Simulation summary

Calculations on Fe8Pt6CoPd intermetallic (P-1) with r2SCAN meta-GGA yield a distance from platinum to the furthest atom in its first coordination sphere of 2.808 Å. Calculations on TiPtTe4 (P2/m) (at 1.5 GPa) with r²SCAN+D3(BJ) yield a distance from platinum to the furthest atom in its first coordination sphere of 2.740 Å and a relative volume change of -3.757 %. Calculations on zirconium platinum silicide (ZrPtSi) (Pnma) (+2% uniaxial strain along [001]) with r2SCAN meta-GGA yield a distance from platinum to the furthest atom in its first coordination sphere of 2.547 Å and an average transverse strain of -0.556 %. With r2SCAN meta-GGA, we obtain for MoPt intermetallic (Pmma) (+1.5% biaxial strain in the (001) plane) a distance from platinum to the furthest atom in its first coordination sphere of 2.819 Å and a lattice strain Δd/d_0 of the (001) planes of -1.021 %. Calculations on Fe2Mn3Pt2Ni (Pmm2) (+3% biaxial strain in the (001) plane) with GGA-PBEsol yield a distance from platinum to the furthest atom in its first coordination sphere of 3.025 Å and a lattice strain Δd/d_0 of the (001) planes of -4.389 %. With r2SCAN meta-GGA, we obtain for Nb2PtPd3 intermetallic (Pmm2) (+0.75% biaxial strain in the (100) plane) a distance from platinum to the furthest atom in its first coordination sphere of 2.854 Å and a lattice strain Δd/d_0 of the (100) planes of -0.689 %. Calculations on Ca2PtRhSi2 (P21/m) (+0.75% biaxial strain in the (001) plane) with r2SCAN meta-GGA yield a distance from platinum to the furthest atom in its first coordination sphere of 3.181 Å and a lattice strain Δd/d_0 of the (001) planes of -0.513 %. Calculations on C10H14O4Pt (P-1) (at 2 GPa) with HSE06+D3 yield a distance from platinum to the furthest atom in its first coordination sphere of 1.979 Å and a relative volume change of -10.95 %. With GGA-PBEsol, we obtain for Pt3TeSe3S2 (Cm) (-3% biaxial strain in the (010) plane) a distance from platinum to the furthest atom in its first coordination sphere of 2.616 Å and a lattice strain Δd/d_0 of the (010) planes of 1.592 %. Calculations on TaPtS4 (P2/m) (at 0.5 GPa) with r²SCAN+D3(BJ) yield a distance from platinum to the furthest atom in its first coordination sphere of 2.421 Å and a relative volume change of -1.406 %. Calculations on Pt2Te2Se3S5 (P1) with r²SCAN+rVV10 yield a distance from platinum to the furthest atom in its first coordination sphere of 2.547 Å. With r2SCAN meta-GGA, we obtain for PdPt5 (C2/m) (-0.75% uniaxial strain along [010]) a distance from platinum to the furthest atom in its first coordination sphere of 2.813 Å and an average transverse strain of 0.286 %. Calculations on Pt3Se4Te2 (Cm) (at 4.5 GPa) with r²SCAN+D3(BJ) yield a distance from platinum to the furthest atom in its first coordination sphere of 2.627 Å and a relative volume change of -7.058 %. Calculations on Mo2IrAg2Pt3 intermetallic (Pmm2) (-1% uniaxial strain along [001]) with r2SCAN meta-GGA yield a distance from platinum to the furthest atom in its first coordination sphere of 2.835 Å and an average transverse strain of 0.324 %. With r2SCAN meta-GGA, we obtain for Pt3Ni5Ge3Si5 (Cm) (at 9 GPa) a distance from platinum to the furthest atom in its first coordination sphere of 2.809 Å and a relative volume change of -4.596 %. Calculations on C10H8Cl2F2N2Pt (P-1) (at 1.5 GPa) with r²SCAN+D3(BJ) yield a distance from platinum to the furthest atom in its first coordination sphere of 2.003 Å and a relative volume change of -8.587 %. Calculations on C2I4O2Pt2 (C2/c) (-0.75% biaxial strain in the (001) plane) with r²SCAN+D3(BJ) yield a distance from platinum to the furthest atom in its first coordination sphere of 1.845 Å. Calculations on PtCuAl intermetallic (Imma) with r2SCAN meta-GGA yield a distance from platinum to the furthest atom in its first coordination sphere of 3.065 Å. Calculations on PtPdHgIn (Pmmm) (at 8 GPa) with r2SCAN meta-GGA yield a distance from platinum to the furthest atom in its first coordination sphere of 2.992 Å and a relative volume change of -4.652 %. With r2SCAN meta-GGA, we obtain for PtPdGeSi (Pm) (-1% uniaxial strain along [001]) a distance from platinum to the furthest atom in its first coordination sphere of 3.087 Å and an average transverse strain of 0.367 %. With r2SCAN meta-GGA, we obtain for Pt5Zn3 intermetallic (Cmmm) (+2% uniaxial strain along [001]) a distance from platinum to the furthest atom in its first coordination sphere of 2.851 Å and an average transverse strain of -0.759 %. With r2SCAN meta-GGA, we obtain for La2Pt3Hg3 intermetallic (Amm2) (-1.6% biaxial strain in the (001) plane) a distance from platinum to the furthest atom in its first coordination sphere of 3.187 Å and a lattice strain Δd/d_0 of the (001) planes of 2.576 %. With GGA-PBEsol, we obtain for PtCo4Ni3 intermetallic (Pmm2) (-2% biaxial strain in the (010) plane) a distance from platinum to the furthest atom in its first coordination sphere of 2.574 Å and a lattice strain Δd/d_0 of the (010) planes of 2.339 %. Calculations on magnesium platinum boride (Mg2Pt4B) (Cmmm) (-2% biaxial strain in the (001) plane) with r2SCAN meta-GGA yield a distance from platinum to the furthest atom in its first coordination sphere of 2.135 Å and a lattice strain Δd/d_0 of the (001) planes of 1.440 %. Calculations on V2Pt3 intermetallic (Immm) (at 6 GPa) with r2SCAN meta-GGA yield a distance from platinum to the furthest atom in its first coordination sphere of 2.776 Å and a relative volume change of -2.158 %. With r2SCAN meta-GGA, we obtain for LaPtGa2 intermetallic (Cmmm) (-3% biaxial strain in the (010) plane) a distance from platinum to the furthest atom in its first coordination sphere of 2.999 Å and a lattice strain Δd/d_0 of the (010) planes of 1.864 %. With r2SCAN meta-GGA, we obtain for La2Pt2SiGe3 (Amm2) (+3% uniaxial strain along [001]) a distance from platinum to the furthest atom in its first coordination sphere of 2.568 Å and an average transverse strain of -1.132 %. Calculations on La2Pd3PtAgGa3 (Cm) (-2% biaxial strain in the (001) plane) with GGA-PBEsol yield a distance from platinum to the furthest atom in its first coordination sphere of 3.020 Å and a lattice strain Δd/d_0 of the (001) planes of 2.752 %. Calculations on W6CoPtNi4 intermetallic (Amm2) (-1.5% biaxial strain in the (100) plane) with r2SCAN meta-GGA yield a distance from platinum to the furthest atom in its first coordination sphere of 2.755 Å and a lattice strain Δd/d_0 of the (100) planes of 0.883 %. With GGA-PBEsol, we obtain for Fe4PtPdNi2 intermetallic (Cmmm) (at 5 GPa) a distance from platinum to the furthest atom in its first coordination sphere of 2.596 Å and a relative volume change of -2.162 %. With r2SCAN meta-GGA, we obtain for Co3Pt2Cu (C2/m) (-0.75% biaxial strain in the (001) plane) a distance from platinum to the furthest atom in its first coordination sphere of 2.813 Å and a lattice strain Δd/d_0 of the (001) planes of 0.841 %. Calculations on PdPtCu2O4 (P2/m) (-2% uniaxial strain along [001]) with r2SCAN meta-GGA yield a distance from platinum to the furthest atom in its first coordination sphere of 1.918 Å and an average transverse strain of 1.074 %.